Simulation summary

lone In adatom at a step of Mo(110) whose edge runs along a close-packed row; transition-state theory on RPBE with r2SCAN+rVV10's prefactor (remark: the same calculation in r2SCAN+rVV10 missed its lab check on barriers; the prefactor is assumed, and may be tenfold off); rate per path of descending the step by exchange (25 °C): 1.1e-07 s⁻¹; rate per path of descending the step by exchange (100 °C): 0.00080 s⁻¹; rate per path of descending the step by exchange (250 °C): 20 s⁻¹; rate per path of descending the step by exchange (400 °C): 5600 s⁻¹
lone Rh adatom at a square-microfaceted A step on Au(111); transition-state theory on PBEsol with r2SCAN+rVV10's prefactor (remark: the same calculation in r2SCAN+rVV10 missed its lab check on barriers; the adatom is metastable, as it's lower once it enters or rearranges the surface; the prefactor is assumed, and may be tenfold off; only a scale, as the barrier is under 3 kT); rate per path of descending the step by exchange (25 °C): 4.7e+11 s⁻¹; rate per path of descending the step by exchange (100 °C): 6.2e+11 s⁻¹; rate per path of descending the step by exchange (250 °C): 8.5e+11 s⁻¹; rate per path of descending the step by exchange (400 °C): 1e+12 s⁻¹
lone Ta adatom at a step of Rh(100) whose edge runs along a close-packed row; transition-state theory on RPBE with PBEsol's prefactor (remark: the same calculation in r2SCAN+rVV10 missed its lab check on barriers; the prefactor is assumed, and may be tenfold off); rate per path of descending the step by exchange (25 °C): 76 s⁻¹; rate per path of descending the step by exchange (100 °C): 9500 s⁻¹; rate per path of descending the step by exchange (250 °C): 2.3e+06 s⁻¹; rate per path of descending the step by exchange (400 °C): 4.9e+07 s⁻¹
lone Zr adatom at a square-microfaceted A step on Re(0001); transition-state theory on PBEsol with r2SCAN+rVV10's prefactor (remark: the same calculation in r2SCAN+rVV10 missed its lab check on barriers; the prefactor is assumed, and may be tenfold off); rate per path of descending the step by exchange (25 °C): 0.0050 s⁻¹; rate per path of descending the step by exchange (100 °C): 4.3 s⁻¹; rate per path of descending the step by exchange (250 °C): 9400 s⁻¹; rate per path of descending the step by exchange (400 °C): 670000 s⁻¹
single Ir adatom at an Al-substituted B-type step of Ir(111), with every second edge atom replaced by Al; transition-state theory on PBEsol with r2SCAN+rVV10's prefactor (remark: the same calculation in r2SCAN+rVV10 missed its lab check on barriers; the adatom is metastable, as it's lower once it enters or rearranges the surface; the added element's arrangement is assumed; the prefactor is assumed, and may be tenfold off); rate per path of descending the step by exchange (25 °C): 5.3e+09 s⁻¹; rate per path of descending the step by exchange (100 °C): 1.8e+10 s⁻¹; rate per path of descending the step by exchange (250 °C): 7.1e+10 s⁻¹
lone Zn adatom at a square-microfaceted A step on Ni(111); transition-state theory on RPBE (remark: the same calculation in r2SCAN+rVV10 missed its lab check on barriers; the prefactor is assumed, and may be tenfold off); rate per path of descending the step by exchange (25 °C): 150 s⁻¹; rate per path of descending the step by exchange (100 °C): 15000 s⁻¹; rate per path of descending the step by exchange (250 °C): 3e+06 s⁻¹; rate per path of descending the step by exchange (400 °C): 5.5e+07 s⁻¹
lone Mg adatom at a step of Al(100) whose edge runs along a close-packed row; transition-state theory on RPBE with r2SCAN+rVV10's prefactor (remark: the same calculation in r2SCAN+rVV10 missed its lab check on barriers; the prefactor is assumed, and may be tenfold off); rate per path of descending the step by exchange (25 °C): 500000 s⁻¹; rate per path of descending the step by exchange (100 °C): 1.4e+07 s⁻¹; rate per path of descending the step by exchange (250 °C): 6e+08 s⁻¹; rate per path of descending the step by exchange (400 °C): 4.9e+09 s⁻¹
a single Bi adatom at an A step (with a square microfacet) of Pd(111); transition-state theory on RPBE with PBEsol's prefactor (remark: the same calculation in r2SCAN+rVV10 missed its lab check on barriers; the slab's magnetism may be an artefact; the prefactor is assumed, and may be tenfold off); rate per path of descending the step by exchange (25 °C): 3.3e+08 s⁻¹; rate per path of descending the step by exchange (100 °C): 1.8e+09 s⁻¹; rate per path of descending the step by exchange (250 °C): 1.2e+10 s⁻¹; rate per path of descending the step by exchange (400 °C): 3.5e+10 s⁻¹
a single Ag adatom at an A step (with a square microfacet) of Zr(0001); transition-state theory on r2SCAN+rVV10 with PBEsol's prefactor (remark: this method missed its lab check on barriers; the slab's magnetism may be an artefact; the prefactor is assumed, and may be tenfold off); rate per path of descending the step by exchange (25 °C): 3000 s⁻¹; rate per path of descending the step by exchange (100 °C): 160000 s⁻¹; rate per path of descending the step by exchange (250 °C): 1.6e+07 s⁻¹; rate per path of descending the step by exchange (400 °C): 2e+08 s⁻¹